Formula	Space group	System	Functional	Remark	Result
TiNbWAl9	Cm	Ta substituting for Nb, 1 in 5	GGA-PBEsol	-	density of states within about 0.4 eV of the Fermi energy 0.277 states/eV per atom
CaY₂ZrAs₄	P2/m, No. 10	-	r2SCAN+SOC	-	density of states within about 0.4 eV of the Fermi energy 0.138 states/eV per atom
CsCl-type PdAl	-	-	MS0	-	density of states within about 0.4 eV of the Fermi energy 0.329 states/eV per atom
YCo₂SiP	I4mm, No. 107	S_P, 1 out of 5	HSE06 hybrid DFT	-	density of states within about 0.4 eV of the Fermi energy 0.310 states/eV per atom; spin polarisation near the Fermi level -1.17 %; net spin magnetic moment per cell 7.732 μ_B; maximum site-projected spin moment 1.006 μ_B
ScPdCuSn	F4̄3m, No. 216	-	r2SCAN+D3(BJ)	-	density of states within about 0.4 eV of the Fermi energy 0.332 states/eV per atom
La₅Pd₂Ga	Fmmm, No. 69	v_Ga (q = 0), periodic cell with 32 atoms	HISS	doubtful: the average over energy may be far from the value at the Fermi level itself, and can even change the other way	density of states within about 0.4 eV of the Fermi energy 0.823 states/eV per atom
Ge₅Si₂C	Cm, No. 8	Ge_Si (q = 0) (site 2 of 2), periodic cell with 32 atoms	r2SCAN+SOC	-	density of states within about 0.4 eV of the Fermi energy 0.055 states/eV per atom
Rh₃Bi₂S₂	R3̄m, No. 166	v_Rh (q = 0), periodic cell with 28 atoms	WC	-	density of states within about 0.4 eV of the Fermi energy 0.501 states/eV per atom
AuSn3Te4	R3m	neutral Te-on-Sn antisite (site 1 of 3), 32-atom cell	r2SCAN+SOC	-	density of states within about 0.4 eV of the Fermi energy 0.324 states/eV per atom
CuCr₂Te₄	I4₁/amd, No. 141	Bi_Cu, 1 out of 4	GGA-PBEsol	-	density of states within about 0.4 eV of the Fermi energy 0.338 states/eV per atom; spin polarisation near the Fermi level 50.07 %; net spin magnetic moment per cell 22.32 μ_B; maximum site-projected spin moment 2.975 μ_B
Heusler TiCo2Al	Fm-3m	Ta substituting for Co, 12.5% Ta	MVS	-	density of states within about 0.4 eV of the Fermi energy 0.508 states/eV per atom; spin polarisation near the Fermi level 15.76 %; maximum site-projected spin moment 1.064 μ_B
Y2Zn5Si	P21/m	-	r2SCAN+SOC	-	density of states within about 0.4 eV of the Fermi energy 0.327 states/eV per atom